{"formula": "(Ho,Ga)Ox-inserted amorphous SiO2/HfO2 (inserted cations: 75% Ho, 25% Ga)", "xc": "r²SCAN", "remark": "a learned potential made the glass", "thickness added by the inserted layer [Å]": 2.37, "energy relative to the crystalline oxide, normalised per cation [eV]": 0.041}
{"formula": "(Ge,Po)Ox-inserted amorphous SiO2/HfO2 (inserted cations: 75% Ge, 25% Po)", "xc": "r²SCAN", "remark": "a learned potential made the glass", "thickness added by the inserted layer [Å]": 2.84, "energy relative to the crystalline oxide, normalised per cation [eV]": 0.278}
{"formula": "(Ga,Sn)Ox-inserted amorphous SiO2/HfO2 (inserted cations: 50% Ga, 50% Sn)", "xc": "r²SCAN", "remark": "a learned potential made the glass", "thickness added by the inserted layer [Å]": 2.43, "energy relative to the crystalline oxide, normalised per cation [eV]": 0.567}
{"formula": "amorphous SiO2/HfO2 with an oxide layer of 75% Sn and 25% Po", "xc": "r²SCAN", "remark": "a learned potential made the glass", "thickness added by the inserted layer [Å]": 2.93, "energy relative to the crystalline oxide, normalised per cation [eV]": 0.571}